First-principles data

## In6ScBN8 (P-42m)
GFN1-xTB (tight binding) results
elastic modulus C44: 37.54 GPa

## Zn2SeTe (P3m1)
PET-OMat-S+D3(BJ) (machine-learned potential) results
elastic modulus C44: 17.59 GPa
isotropic Poisson ratio (VRH): 0.319
polycrystalline P-wave velocity: 3.883 km s⁻¹
polycrystalline shear wave velocity: 2.000 km s⁻¹
θD from elastic constants: 226.7 K

## Pt (Fm-3m)
DFT-PBEsol results
elastic modulus C44: 77.81 GPa
isotropic Poisson ratio (VRH): 0.394
polycrystalline P-wave velocity: 4.189 km s⁻¹
polycrystalline shear wave velocity: 1.751 km s⁻¹
θD from elastic constants: 239.1 K
lab value: C44 76.5 GPa (fcc), Poisson's ratio 0.397 (fcc, 298 K, annealed), longitudinal speed of sound 4080 m/s (fcc, 293 K), transverse speed of sound 1700 m/s (298 K, approximate typical value), Debye temperature 229 K

## S2Se4Sn3 (P3m1, no. 156)
PET-OMAD-S+D3(BJ) (machine-learned potential) results
remark: doubtful: it relaxed to a cell whose proportions differ from the given one's by over 8%
elastic modulus C44: 16.42 GPa
isotropic Poisson ratio (VRH): 0.282